First-principles data

the Σ5 (310)[001] symmetric tilt coincidence-site-lattice boundary in CsCl-type RhAl with Co occupying the Al site (solute coverage of one atom per 0.84 nm²) was studied in RPBE (remark: not checked against measurements), where its solute binding energy at the most stable site relative to a substitutional site in bulk RhAl, negative if bound equals -0.28 eV.